Simulation summary

Mg3CuO4 (space group Pm-3m); SCAN; mean density of states in a window of roughly ±0.2 eV centred on E$_{F}$ 0.168 states/eV per atom
MoVS$_{4}$, two-dimensional crystal, +1% uniaxial strain in its plane, at right angles to a shortest lattice vector; r2SCAN; mean density of states in a window of roughly ±0.2 eV centred on E$_{F}$ 0.449 states/eV per atom; energy difference ΔE with respect to the unstrained lattice 0.958 meV per atom; in-plane uniaxial stress (+ tensile, − compressive) 1.102 N/m
rock-salt indium(III) phosphide; revPBE; mean density of states in a window of roughly ±0.2 eV centred on E$_{F}$ 0.551 states/eV per atom; Fermi velocity averaged over the Fermi surface 6.945 10⁵ m/s
theta-tantalum mononitride (space group P$\bar{6}$m2); PBE; mean density of states in a window of roughly ±0.2 eV centred on E$_{F}$ 0.034 states/eV per atom; G$_{Hill}$ 240.2 GPa; polycrystalline Young's modulus (Hill) 582.8 GPa; C11 634.1 GPa; C12 201.7 GPa; C13 143.0 GPa [expt.: TaN (hexagonal): Young's modulus 590 GPa]
Zn$_{4}$ZrBi$_{2}$As$_{2}$ (space group P4/mmm); rev-vdW-DF2; mean density of states in a window of roughly ±0.2 eV centred on E$_{F}$ 0.406 states/eV per atom
Ga2AsBi (space group R3m), on the lattice of Ga2AsSb; PBE; mean density of states in a window of roughly ±0.2 eV centred on E$_{F}$ 0.110 states/eV per atom
Re2S3Te (space group P3m1); PBEsol; mean density of states in a window of roughly ±0.2 eV centred on E$_{F}$ 0.791 states/eV per atom; spin polarisation in the vicinity of the Fermi level 6.94 %; maximum local spin moment 0.305 Bohr magnetons
Cu$_{2}$HfVO$_{4}$ (space group P4/mmm), at 16 GPa; LDA; mean density of states in a window of roughly ±0.2 eV centred on E$_{F}$ 0.332 states/eV per atom; spin polarisation in the vicinity of the Fermi level 43.65 %; maximum local spin moment 1.930 Bohr magnetons